Computed values

low-density a-InGaZnO4 (ρ = 5.24 g/cm³), O atom (bonded to 2 In and 2 Zn; 3.57 Å from the defect) at an O vacancy (charge 0; the missing O was bonded to 1 In, 1 Ga and 1 Zn; nearest metals Zn at 1.7 Å, In at 1.7 Å, Ga at 2.8 Å, In at 3.1 Å and Ga at 3.3 Å) by r2SCAN (remark: not checked against measurements; a learned potential made the glass; with the core hole its sign may differ) → ΔEB(O 1s, initial state) with respect to the pristine-film O average 0.19 eV, initial-state chemical shift of the O 1s XPS binding energy from the same atom's defect-free value -0.30 eV
amorphous SiO2 with a surface OH density of 4.1 nm⁻², C atom (in C6H16NSi; bonded to 3 H and C; one of 4 alike) of reacted SiH3(NiPr2) (split into C6H16NSi (on O) and H (on Si)), adsorption density 0.69 nm⁻² by r2SCAN ΔSCF on r2SCAN+rVV10 geometries (remark: its lab check passed, but had no case like this; one small patch, and a learned potential made the glass; the surface is metastable, as it has a lower form; other products may be lower) → C 1s XPS peak position on a binding-energy scale zeroed at the adsorbate-free surface's vacuum level and calibrated with one measured line 290.14 eV